Simulation summary

Compound; Symmetry; System; Method; Remark; Change in cell volume per atom [%]
cubic ordered W0.25Mo0.75; Fm-3m; rhenium-on-molybdenum substitution (next to 8 Mo), 1 in every 24 substituted; r2SCAN; doubtful: the k-mesh, or the interpolation on it, may be too coarse; 0.036
trigonal ordered In0.625Ga0.375P0.5As0.5; P3m1; tin-on-indium substitution (site 3 of 5), 1 in every 15 substituted; r2SCAN; doubtful: the cell may not be fully relaxed; 0.398
cubic VCsCl6; F-43m; selenium-on-chlorine substitution, 1 in every 24 substituted; r2SCAN; -; 1.663
monoclinic ordered In0.625Ga0.375Te0.125Se0.875; Pm; arsenic-on-selenium substitution (site 1 of 7), doped with 14.3% arsenic; r2SCAN+D3(BJ); -; -0.795
tetragonal potassium niobium oxide; -; fluorine-on-oxygen substitution (next to 2 Nb), 1 in every 24 substituted; r2SCAN; -; -0.357
FeVO4; I-4m2; Cl substituting for O, 1 in 16; PBEsol; doubtful; 0.640
trigonal ordered Ga0.5Al1.5NP; P3m1; boron-on-gallium substitution, 1 in every 4 substituted; r2SCAN; -; 4.470
tetragonal Zn4Cu5Ag; P4/mmm; magnesium-on-silver substitution, 1 in every 4 substituted; r2SCAN; -; 0.142
monoclinic BiSnIn3; C2/m; gallium-on-indium substitution (next to 3 Bi, 6 In and 3 Sn), 1 in every 18 substituted; PBEsol; -; -1.176
rock-salt CrN; Fm-3m; Pd substituting for Cr, 1 in 16; PBEsol; "not the ground state; doubtful: the k-mesh, or the interpolation on it, may be too coarse"; 2.188
hexagonal trilithium antimonide; P63/mmc; mercury-on-lithium substitution (9-fold site), doped with 4.17% mercury; r2SCAN; doubtful; 0.832
monoclinic ordered GeS0.25Se0.75; Pm; gallium-on-germanium substitution (site 3 of 4), doped with 25% gallium; r2SCAN+rVV10; doubtful: the cells may differ in a second way, such as a distortion that only some of them made, so their differences needn't come from the stated change; -1.780
tetragonal Pd9CoFe2; P4/mmm; nickel-on-cobalt substitution, 1 in every 4 substituted; r2SCAN; -; -0.133
rhombohedral VZr2Hf2N5; R-3m; sulfur-on-nitrogen substitution (next to 3 Hf and 3 Zr), 1 in every 20 substituted; r2SCAN; doubtful; 4.160
PdAu3In2; C2/m; Cd substituting for Au (next to 8 Au, 3 In and 1 Pd), 1 in 18; r2SCAN; -; 0.193
ScTaO4; Pmn21; P substituting for O (site 2 of 4), 1 in 16; r2SCAN; doubtful; -3.089